First-principles data

compound & symmetry & case & method & result \\
\hline
Mn2CoIrPt4 & P4/mmm & 1 + 1 superlattice & WC & near-Fermi-level density of states (DOS, window half-width ≈ 0.4 eV) 1.065 states/eV per atom; spin polarization near the Fermi level 27.17 %; max. atomic spin moment m_s 3.238 Bohr magnetons; magnetocrystalline anisotropy per atom (positive favours an easy axis over an easy plane) 0.949 meV per atom; magnetocrystalline anisotropy energy per unit volume (positive values favor an easy axis) 11.10 MJ/m³; μ_orb of the most magnetic element 0.084 Bohr magnetons \\
Sb2SSe2 & - & two-dimensional crystal, parallel bilayer, Se-on-Se stacking & r2SCAN+D3(BJ) & interlayer binding energy E_b of the two sheets 0.199 J/m^2 \\
orthorhombic titanium platinum silicide (TiPtSi2) & Cmcm, no. 63 & - & HSE06 hybrid DFT & heat of formation -0.7 eV/atom \\
tetragonal Ta2WAl intermetallic & P4/mmm, no. 123 & - & DFT (PBEsol) & near-Fermi-level density of states (DOS, window half-width ≈ 0.4 eV) 0.580 states/eV per atom; Voigt–Reuss–Hill shear modulus 91.17 GPa; Hill-averaged Young's modulus 238.5 GPa; elastic tensor component C11 289.8 GPa; elastic tensor component C12 179.6 GPa; elastic tensor component C13 153.5 GPa \\
hexagonal TiZnGa intermetallic & P63/mmc, no. 194 & - & PET-MAD-S 1.6 (machine-learned potential) & heat of formation -0.4 eV/atom \\
rhombohedral hafnium iridium nickel silicide (HfIrNiSi3) & R3m, no. 160 & - & OFR2 & near-Fermi-level density of states (DOS, window half-width ≈ 0.4 eV) 0.293 states/eV per atom \\
SrMg2Au & Cmcm & - & PET-MAD-S 1.6 (machine-learned potential) & heat of formation -0.5 eV/atom \\
CoPt2NiAl4 & Pmmm & - & HSE06 hybrid DFT & magnetic moment 0.2 μB per atom \\